DFT results

Formula; Symmetry; Case; Functional; Result
BN; -; 2D sheet, +1.5% in-plane biaxial strain; PBE; lowest optical phonon at the zone centre (negative if imaginary) 804.5 cm⁻¹
NaLiSc2S4; No. 123; -; PET-OMAD-S (machine-learned potential); lowest optical phonon at the zone centre (negative if imaginary) 81.43 cm⁻¹
ScGaAl2O6; No. 146; (0001) in-plane biaxial strain of +4.5%, no out-of-plane cell relaxation; CHGNet 0.3.0 (machine-learned potential); lowest optical phonon at the zone centre (negative if imaginary) 104.0 cm⁻¹
4H-SiC; -; (0001) in-plane biaxial strain of +2.4%, no out-of-plane cell relaxation; non-SCC DFTB (tight binding); lowest optical phonon at the zone centre (negative if imaginary) 187.8 cm⁻¹
Cs2LiAsBr6; No. 123; -; PET-MAD-S 1.6 (machine-learned potential); lowest optical phonon at the zone centre (negative if imaginary) -131.6 cm⁻¹
Mg2CdZnO4; Pm; +1.6% biaxial strain in the (001) plane, other dimensions held; PBEsol; lowest optical phonon at the zone centre (negative if imaginary) 81.80 cm⁻¹
half-Heusler LiZnP; -; -; PBE; "lowest optical phonon at the zone centre (negative if imaginary) 223.4 cm⁻¹; mean electronic relative permittivity 9.962; long-wavelength refractive index (mean over directions) 3.156; birefringence (extraordinary less ordinary index) 0.000"
Na2AgBi3S6; No. 12; -; PBE; lowest optical phonon at the zone centre (negative if imaginary) 16.06 cm⁻¹
Sr2ZrTiO6; No. 225; keeping the Ba2ZrTiO6 lattice; PBE; lowest optical phonon at the zone centre (negative if imaginary) -114.7 cm⁻¹
ScAlO3; R3c; -; PBE; lowest optical phonon at the zone centre (negative if imaginary) 229.1 cm⁻¹
HfZrGe2O8; No. 47; -; r2SCAN; lowest optical phonon at the zone centre (negative if imaginary) 51.03 cm⁻¹
NbMo2Se4; No. 12; -; SevenNet-l3i5 (machine-learned potential); lowest optical phonon at the zone centre (negative if imaginary) -37.14 cm⁻¹